First-principles data

We ran rigid-ion Morse (force field) on Mg2TiO4 (I-42d) and found that its volume is 13 Å³/atom.